As-site Si (SiAs) (next to 3 Hf and 3 Mn) in HfMnAs$_{2}$ (space group P$\bar{3}$m1, no. 164) (substitution level 1/16) was studied in optPBE-vdW (remark: doubtful: it includes the strain energy of another functional's geometry), where its substitution energy equals 0.8 eV. Within PBEsol, the (100) face of PdSrSi$_{3}$ (space group I4mm, no. 107) (d$_{slab}$ = 6.4 Å) (remark: doubtful) is found to have a N(E) within ~0.2 eV of E$_{F}$ of 0.445 states/eV per atom. W$_{4}$Nb$_{2}$C$_{3}$N$_{3}$ (space group P3m1, no. 156) was studied in SevenNet-l3i5 (machine-learned potential), where its bulk elastic modulus equals 334 GPa. Within HSE06, Ti-site Hf (HfTi) in Nb$_{2}$Ti (space group I4/mmm, no. 139) (substitution level 1/9) is found to have a N(E) within ~0.4 eV of E$_{F}$ of 1.227 states/eV per atom. A sheet of Sb$_{2}$CrS$_{6}$ (space group C2/m, no. 12) (number of layers: 1) was studied in r²SCAN+rVV10, where its mean nearest-neighbour distance equals 2.467 Å, its vertical distance between the top and bottom atoms equals 3.019 Å, its a-axis lattice constant equals 3.601 Å and its b-axis length equals 18.59 Å. Within r2SCAN, Ru-site Pd (Pd$_{\mathrm{Ru}}$) in RuVNb$_{4}$ (space group P4/mmm, no. 123) (substitution level 1/4) is found to have a N(E) within ~0.4 eV of E$_{F}$ of 0.944 states/eV per atom. A neutral Os-on-Y antisite defect (OsY) in Os$_{3}$YB$_{2}$ (space group P6/mmm, no. 191) (36-atom supercell, elemental reference states) was studied in PBEsol, where its formation energy E$_{f}$ equals 3.3 eV. Ti-site Mo (MoTi) in ilmenite-type nickel titanate (x_Mo = 7.14%) was studied in PBEsol (remark: not the ground state), where its net spin magnetisation per cell equals 26 μB and its highest spin magnetic moment among all atomic sites equals 1.506 μB. The (110) face of AlOsMoLi (space group F$\bar{4}$3m, no. 216) (d$_{slab}$ = 10.6 Å) was studied in PBEsol, where its work function equals 4.2 eV. Within r2SCAN, a neutral missing Sn atom (VSn) in SnInAu (space group P6$_{3}$mc, no. 186) (simulation box of 24 atoms) is found to have an average displacement of first-nearest-neighbor atoms away from the defect site of -0.098 Å and a greatest distance moved by any host atom of 0.236 Å. Within PBEsol, the (110) face of InNiRhMg (space group F$\bar{4}$3m, no. 216) (d$_{slab}$ = 4.4 Å) is found to have an E$_{surf}$ of 1.3 J/m². Within PBEsol, CeCoSb2 (space group P4/nmm) is found to have a magnetic moment per atom of 0.2 μB/atom.